MgFeHfVO6 (space group R3, #146) (start: HSE06) was studied in spin-polarised G0W0 from HSE06, where its margin from the conduction edge up to the lowest empty d level by G0W0 from HSE06 equals 0.00 eV.
Within spin-polarised G0W0 from HSE06, Cu3MnInSnO6 (space group C2) (start: HSE06) is found to have a margin from the conduction edge up to the lowest empty d level by G0W0 from HSE06 of 3.39 eV.
Within spin-polarised G0W0 from HSE06, CuMn(CO3)2 (space group P-1, #2) (start: HSE06) is found to have a margin from the conduction edge up to the lowest empty d level by G0W0 from HSE06 of 0.00 eV.